Computed values

Crystal  Symmetry  Case  Functional  Remark  Lowest principal value of the elastic dipole tensor for q = -1, EF = E_VBM (positive = expansive) [eV]  Elastic dipole tensor, middle principal component, q = -1, EF at VBM, positive if the defect expands the lattice [eV]  P1 in the -1 charge state for EF = Ev (elastic dipole principal values ordered P1 ≥ P2 ≥ P3, positive for dilatation of the crystal) [eV]
zinc-blende SiGe  F-43m  Y on Si's site, an ordered alloy, in its lowest form at each charge  r2SCAN  not checked against measurements  4.2  8.4  8.4